Computed values

monoclinic Pt2Pd2Te7S (space group Pm), middle dopant–dopant configuration by PBEsol => shortest distance between the two S atoms 3.987 Å